First-principles data

TiAl (space group P4/mmm), Br trapped at a vacancy of Al, Br adjacent to 8 Ti and 4 Al by r2SCAN (remark: run without spin, though r2SCAN would give the crystal moments) → ħω_min of the three Br normal modes (frozen host) 9 meV, energy quantum of the second-highest of the three localised bromine vibrations with the host held fixed 13 meV, vibrational quantum hν of Br in a rigid host (stiffest of three modes) 13 meV